Computed values

| compound | symmetry | theory | result |
|---|---|---|---|
| Cd2Si2As3P | C2 | r²SCAN | static relative permittivity 13.4 |
| Nd2 Rh1 Si3 | P6/mmm | r²SCAN | energy of the highest-frequency phonon mode 54 meV |